Computed values

[HSE06] SeSi [Cmc2₁]: computed band-gap energy = 0.91 eV
[r²SCAN+rVV10] Hf₂N₃Y₂ [C2/m], (201)-oriented surface: work function Φ = 3.31 eV
[r2SCAN] Ge₁₅O₅₆PbSc₁₆ [R3̄m]: ρ = 5.37 g cm⁻³, formation energy with respect to competing phases = 21 meV/atom, crystal binding energy relative to isolated atoms = 5.95 eV per atom
[HSE06] Al₈Ge₇O₂₈Sn [P1]: computed E_gap with SO coupling = 5.28 eV, ρ = 4.15 g cm⁻³, formation energy with respect to competing phases = 40 meV/atom